DFT results

We ran PET-MAD-S 1.6 (machine-learned potential) on CsH<sub>2</sub>N in Cm, #8 (+1% biaxial strain in the (100) plane) (remark: doubtful: it relaxed to a cell whose proportions differ from the given one's by over 8%; without LO-TO splitting) and found that its top zone-centre optical mode is 3442 1/cm.
We ran r2SCAN meta-GGA on CdZnSSe in R3m, #160 and found that its formation energy from the elements is -0.83 eV/atom.
When K2TeI4 in I4/mmm is calculated with r2SCAN meta-GGA, the formation energy from the elements is -1.15 eV/atom.
When RuRh<sub>3</sub>Al<sub>4</sub> in P4/mmm, #123 is calculated with HSE06 hybrid DFT, the theoretical electronic band gap is 0.00 eV.
We ran SevenNet-0 (machine-learned potential) on Ag<sub>3</sub>H<sub>2</sub>F in I4/mmm, #139 and found that its lowest optical phonon frequency at Γ (imaginary shown as negative) is -419.4 1/cm.
When MgLa<sub>2</sub>HfO<sub>6</sub> in C2/m, #12 is calculated with DFT (PBEsol), the arithmetic mean of the Voigt and Reuss shear moduli is 73.50 GPa, the Young's modulus (Voigt–Reuss–Hill average) is 188.5 GPa, the isotropic Poisson ratio (VRH) is 0.282, the polycrystalline P-wave velocity is 5.723 km/s and the transverse acoustic velocity v<sub>T</sub> in polycrystalline form is 3.151 km/s.
When HfTiMoAu in P4mm, #99 is calculated with HSE06 hybrid DFT, the lowest optical phonon frequency at Γ (imaginary shown as negative) is 81.18 1/cm.
We ran PET-MAD-S 1.6 (machine-learned potential) on TiTaZnC in R3m, #160 and found that its formation energy from the elements is -0.58 eV/atom.
We ran DFT (PBEsol) on MgRh<sub>2</sub>ZnGa<sub>2</sub> in P-3m1, #164 and found that its bulk modulus B is 140 GPa.
We ran PET-OMAD-S (machine-learned potential) on Zr<sub>2</sub>Ta<sub>2</sub>SiGe in Imma, #74 (+1% biaxial strain in the (001) plane) and found that its strain energy per atom is 3.095 meV/atom and its direction-averaged in-plane stress σ<sub>ip</sub> (positive for tension) is 2.689 GPa.
We ran MACE-MPA-0 (machine-learned potential) on RbAlO<sub>2</sub> (rubidium aluminate) in I-42d, #122 and found that its bulk modulus B is 69 GPa.
When PtNi<sub>3</sub>O<sub>6</sub> in R3, #146 is calculated with r2SCAN meta-GGA, the maximum local spin moment is 1.605 μ_B.
We ran r2SCAN meta-GGA on SbNO in Cc (+0.5% biaxial strain in the (001) plane) and found that its a is 7.880 Å, its length of lattice vector b is 7.880 Å, its c-axis lattice parameter is 5.292 Å, its density ρ is 4.132 g/cm3, its average nearest-neighbor distance is 1.931 Å and its minimum first-shell coordination distance d<sub>min</sub> of Sb is 1.926 Å.
We ran r2SCAN meta-GGA on Ga<sub>2</sub>BNAs<sub>2</sub> in Cm, #8 and found that its a is 6.108 Å, its length of lattice vector b is 3.513 Å, its c-axis lattice parameter is 8.792 Å, its density ρ is 5.530 g/cm3, its average nearest-neighbor distance is 2.042 Å and its mean separation ⟨d⟩ between boron and its 4 closest neighbors is 2.120 Å.
We ran HSE06 hybrid DFT on In<sub>2</sub>AlGaPAs<sub>3</sub> in Cm, #8 and found that its a is 8.229 Å, its length of lattice vector b is 8.254 Å, its c-axis lattice parameter is 7.159 Å, its density ρ is 4.857 g/cm3, its average nearest-neighbor distance is 2.468 Å and its ∠(a, c) of the conventional cell is 125.1 deg.
We ran r2SCAN+D3(BJ) on Na<sub>2</sub>LiMoF<sub>6</sub> in Fm-3m, #225 and found that its atomic volume is 12.4 Å^3/atom.
We ran DFT (PBEsol) on NbVPt3Zn in I4/mmm and found that its atomic volume is 14.6 Å^3/atom.
When RuRh3 in P4/mmm is calculated with HSE06 hybrid DFT (remark: doubtful: it includes the strain energy of another functional's geometry), the formation energy from the elements is 0.02 eV/atom.
We ran HSE06 hybrid DFT on NiSnO<sub>2</sub> in P6<sub>3</sub>/mmc, #194 (remark: not the ground state; without LO-TO splitting) and found that its top zone-centre optical mode is 687 1/cm.
When ZnTl<sub>2</sub>SnP<sub>4</sub> in I-42m, #121 is calculated with DFT (PBEsol), the formation energy from the elements is 0.02 eV/atom.
We ran r2SCAN meta-GGA on Ca<sub>2</sub>Si<sub>3</sub>GeO<sub>10</sub> in P-1, #2 and found that its a is 5.298 Å, its length of lattice vector b is 5.351 Å, its c-axis lattice parameter is 6.667 Å, its density ρ is 3.952 g/cm3 and its average nearest-neighbor distance is 1.735 Å.
We ran HISS on Rb<sub>4</sub>Au<sub>2</sub>HCl in P2/m, #10 (remark: doubtful) and found that its m<sub>h</sub>* (harmonic average over directions) is 0.976 m_0.
We ran r2SCAN+SOC on InAu<sub>2</sub>Sb in R-3m, #166 (+1.6% uniaxial strain along [1-100]) and found that its atomic volume is 22.7 Å^3/atom.
When B5N3P2 in Imm2 is calculated with HSE06 hybrid DFT, the lowest photon energy hν with α ≥ 10 μm⁻¹ is 4.371 eV, the optical reflectivity at a wavelength of 589 nm is 20.51 %, the refractive index at 589 nm is 2.656, the imaginary refractive index (589 nm) is 0.001, the refractive index at 193 nm is 3.445 and the imaginary refractive index (193 nm) is 0.972.